crystal  symmetry  system  theory  calculated band-gap energy [eV]
tetragonal C2TaTi  #123  +0.8% axial strain in the [100] direction  PBEsol  0.00